According to PET-MAD-S 1.6 (machine-learned potential), substitutional Sb on the Se site in monoclinic WNb3SeTe7 (space group Cm, monoclinic) (1 out of 4) (remark: doubtful: it includes the strain energy of another functional's geometry) has a ΔE_sub of 1.25 eV.

According to MS-PBEl, a sheet of TaGeTe4 (space group Cmc21) (2 layers) has a work function Φ of 4.42 eV.